{"formula": "SrNi4O8", "sg": "R-3m", "xc": "OFR2", "mean density of states in a window of roughly ±0.4 eV centred on EF [states/eV per atom]": 0.564, "degree of spin polarisation around EF [%]": 56.22, "largest local magnetic moment (spin contribution) [μ_B]": 1.094}
{"formula": "W4AlSe8", "sg": "F-43m", "case": "Cl on the Se site (Cl_Se) (4-fold site), sublattice concentration 1/16", "xc": "HISS", "remark": "doubtful: the cells may differ in a second way, such as a distortion that only some of them made, so their differences needn't come from the stated change", "mean density of states in a window of roughly ±0.4 eV centred on EF [states/eV per atom]": 0.230}
{"formula": "B2 NiAl", "sg": "Pm-3m", "case": "Zn substituting for Al, 25% Zn", "xc": "LDA", "mean density of states in a window of roughly ±0.4 eV centred on EF [states/eV per atom]": 0.470}
{"formula": "TaW6", "sg": "I4/mmm", "case": "vanadium on the W site (site 3 of 3), sublattice concentration 1/30", "xc": "r²SCAN", "mean density of states in a window of roughly ±0.4 eV centred on EF [states/eV per atom]": 0.361}
{"formula": "Ru5CuAl6", "sg": "C2/m", "case": "Si substituting for Al (next to 6 Al, 2 Cu and 6 Ru), 1 in 12", "xc": "AM05", "mean density of states in a window of roughly ±0.4 eV centred on EF [states/eV per atom]": 0.451}
{"formula": "SrCa2Zn2", "sg": "C2/m", "case": "La on the Sr site (La_Sr), sublattice concentration 1/5", "xc": "HISS", "mean density of states in a window of roughly ±0.4 eV centred on EF [states/eV per atom]": 0.670}
{"formula": "MgLa2Zn3Al4", "sg": "P-4m2", "case": "neutral Mg-on-Al antisite (site 2 of 3), 30-atom cell", "xc": "HSE06", "mean density of states in a window of roughly ±0.4 eV centred on EF [states/eV per atom]": 0.282}
{"formula": "Fe2PtPdNi8", "sg": "P4/mmm", "xc": "BEEF-vdW", "mean density of states in a window of roughly ±0.4 eV centred on EF [states/eV per atom]": 1.012, "degree of spin polarisation around EF [%]": -52.73, "largest local magnetic moment (spin contribution) [μ_B]": 2.889}
{"formula": "MgIrZn2O6", "sg": "R3", "xc": "r²SCAN", "mean density of states in a window of roughly ±0.4 eV centred on EF [states/eV per atom]": 0.546}
{"formula": "Sr3Mg2", "sg": "P4/mbm", "case": "Zr on the Sr site (Zr_Sr) (4-fold site), sublattice concentration 1/18", "xc": "mBEEF", "mean density of states in a window of roughly ±0.4 eV centred on EF [states/eV per atom]": 1.041}
{"formula": "Sc3N2", "sg": "P-3m1", "xc": "HSE06", "mean density of states in a window of roughly ±0.4 eV centred on EF [states/eV per atom]": 0.276}
{"formula": "TiAlN", "sg": "I-4m2", "case": "Zr substituting for Ti, 1 in 10", "xc": "r2SCAN+rVV10", "mean density of states in a window of roughly ±0.4 eV centred on EF [states/eV per atom]": 0.479}
{"formula": "In2Al4N3P3", "sg": "P1", "xc": "MS-PBEl", "mean density of states in a window of roughly ±0.4 eV centred on EF [states/eV per atom]": 0.089}
{"formula": "FeRh2Al3", "sg": "P4/mmm", "case": "neutral Rh vacancy (V_Rh), 24 atoms/cell", "xc": "rMS-RPBEl", "mean density of states in a window of roughly ±0.4 eV centred on EF [states/eV per atom]": 0.438}
{"formula": "ZrRu3C", "sg": "Pm-3m", "xc": "r2SCAN+D3(BJ)", "mean density of states in a window of roughly ±0.4 eV centred on EF [states/eV per atom]": 0.308}
{"formula": "ZrAlNb2C3", "sg": "Cm", "xc": "r²SCAN", "mean density of states in a window of roughly ±0.4 eV centred on EF [states/eV per atom]": 0.337, "Hill shear modulus [GPa]": 106.5, "E_VRH [GPa]": 269.7, "ΔE_mix vs. C2/m Zr2Nb2C3 and C2/m Al2Nb2C3 [meV atom⁻¹]": 46.06, "Poisson's ratio (Voigt–Reuss–Hill average)": 0.266, "polycrystalline longitudinal sound velocity [km/s]": 7.297}